Task: estimate the r2SCAN result for the O(C)-O(C) associate in 4H-SiC (4H polytype, charge +2, on the C site with 4 Si at 1.88 to 1.90 Å) (remark: such values missed their lab check).
Answer: C 1s BE(defective) − BE(pristine), initial state only, single atom, higher-valued of 2 kinds of site at 3.6 Å from the defect centre 1.02 eV, ΔE_B(C 1s) w.r.t. perfect bulk (initial-state approx., 1 atom, 3.7 Å from defect center) 0.78 eV and ΔE_B(C 1s) w.r.t. perfect bulk (initial-state approx., 1 atom, 4.3 Å from defect center) 0.68 eV

Q: What does optB88-vdW//rev-vdW-DF2 give for SiH3CH2CHCH2 adsorbed on Co/Si-terminated CoSi(100) (remark: the same calculation in rev-vdW-DF2 missed its lab check on binding energies; some starts fell apart, so it may be short-lived)?
A: The G_ads (harmonic), 10 Pa, 200 °C is -0.66 eV, the G_ads (harmonic), 10 Pa, 300 °C is -0.37 eV and the G_ads (harmonic), 10 Pa, 400 °C is -0.07 eV.

Q: What does harmonic transition-state theory on r²SCAN+rVV10//rev-vdW-DF2 give for the reaction SiCl2OC(CH3)(CHC(CH3)(O))* → acac* + SiCl2* on Ni/Si-terminated NiSi(111) (acac: acetylacetonate) (remark: the same calculation in rev-vdW-DF2 missed its lab check on barriers)?
A: The lg(k_rev/s⁻¹) at 300 °C, site-normalised, unit coverages is 4.1.

Task: estimate the transition-state theory on r²SCAN+rVV10 result for one He atom in amorphous Si40C44H60 (SiC:H, [H] = 42 at.%) (remark: not checked against measurements; the glass is a bond-switching model; uncertain by an order of magnitude or more; a real film may be far more permeable).
Answer: 5-cell median of log₁₀ permeability at 25 °C in the dilute limit, with permeability in mol·m/(m²·s·Pa) -23.6, 5-cell median of log₁₀ permeability at 200 °C in the dilute limit, with permeability in mol·m/(m²·s·Pa) -19.8 and 5-cell median of log₁₀ permeability at 400 °C in the dilute limit, with permeability in mol·m/(m²·s·Pa) -17.8

Task: estimate the rev-vdW-DF2 result for MoBr on Mo(321) (remark: some starts fell apart, so it may be short-lived).
Answer: q_Bader(ads) -0.48 e, ΔΦ (after minus before adsorption) at one adsorbate per 1.11 nm² -0.03 eV and highest harmonic vibrational frequency of the adsorbate 220 cm^-1

Q: What does r²SCAN on HSE06 geometries give for Ag(Ga) in monoclinic Ga1 In1 O4 Zn1 (No. 10) (Ga and Zn ordered in rows, charge -1, spin 1/2, about Cs symmetry, nucleus: O with 1 Ga at 1.82 Å, 2 Zn at 1.92 to 2.13 Å and 1 Ag at 2.22 Å, 2.22 Å from the atom with the most spin, mean of 2 alike)?
A: The spin-up minus spin-down electron count in the atom's Voronoi cell is 0.070 electrons.

Task: estimate the PBEsol on HSE06 geometries result for the B(Si)-Pt(Si) associate in c-Si (charge 0, spin 1/2, about C3v symmetry, nucleus: Si with 4 Si at 2.35 to 2.37 Å, 6.14 Å from the atom with the most spin, mean of 3 alike).
Answer: spin-up minus spin-down electron count in the atom's Voronoi cell 0.031 electrons

Q: What does CCSD(T)//ωB97X-D3(BJ) give for the removal of one chlorine atom from an isolated RuCl2(CO)2 molecule to leave RuCl(CO)2 (remark: not checked against measurements)?
A: The energy required to break the bond at T = 0 K is 2.83 eV.